{"formula": "AgSr2LiO4", "sg": "No. 123", "xc": "hybrid DFT (HSE06)", "volume per atom [Å3/atom]": 13.8}
{"formula": "Sc2Rb2F4Br3Cl", "sg": "No. 107", "xc": "DFT (PBEsol)", "formation energy from the elements [eV atom⁻¹]": -2.84}
{"formula": "Al3PtLa2", "sg": "No. 166", "case": "P = 2 GPa", "xc": "DFT (PBEsol)", "volume per atom [Å3/atom]": 20.1}
{"formula": "ordered CdS0.5Te0.5", "sg": "No. 156", "xc": "BEEF-vdW", "volume per atom [Å3/atom]": 31.8}
{"formula": "Hf2InN", "sg": "P63/mmc", "case": "+2% biaxial strain in the (11-20) plane", "xc": "DFT (r2SCAN)", "strain component in the direction normal to (11-20) [%]": -1.134}
{"formula": "CrC4", "sg": "No. 128", "xc": "DFT (PBEsol)", "formation energy from the elements [eV atom⁻¹]": 0.90}
{"formula": "Mo3Ta2", "sg": "No. 139", "xc": "hybrid DFT (HSE06)", "D(E) averaged from about 0.2 eV below to about 0.2 eV above E_F [states/eV per atom]": 0.439}
{"formula": "ReTiMoS6", "sg": "P3m1", "xc": "rVV10", "magnetic moment [Bohr magnetons per atom]": 0.06}
{"formula": "BN", "sg": "No. 216", "xc": "r2SCAN+rVV10", "formation energy from the elements [eV atom⁻¹]": -1.39, "experiment": "formation enthalpy -266.1 kJ/mol (cubic (c-BN), 298 K)"}
{"formula": "MgHgO2", "sg": "R-3m", "xc": "WC", "electron effective mass m* [m_0]": 0.42}
{"formula": "Ga2CdO4", "sg": "No. 227", "case": "using the CdIn2O4 cell parameters", "xc": "DSH", "calculated band gap E_g [eV]": 2.92}
{"formula": "WAlScO6", "sg": "No. 163", "xc": "N12", "volume per atom [Å3/atom]": 10.2}
{"formula": "NaTlS", "sg": "P3m1", "xc": "PET-OMat-S (machine-learned potential)", "Voigt–Reuss–Hill shear modulus [GPa]": 2.96, "E_Hill [GPa]": 7.95, "elastic constant C11 [GPa]": 23.72, "elastic constant C12 [GPa]": 6.69, "elastic constant C13 [GPa]": 2.12, "elastic constant C33 [GPa]": 12.37}
{"formula": "MgTiGa2", "sg": "P4/mmm", "xc": "AM05", "minimum optical phonon frequency ω_min at the Γ point (imaginary modes negative) [cm-1]": 150.2}
{"formula": "Au2ScMg", "sg": "No. 225", "xc": "DFT (r2SCAN)", "formation energy from the elements [eV atom⁻¹]": -0.79}
{"formula": "Ca2PdAuP2", "sg": "P-6m2", "xc": "MACE-MPA-0 (machine-learned potential)", "remark": "without LO-TO splitting", "highest-frequency Γ mode without LO–TO splitting [cm-1]": 250}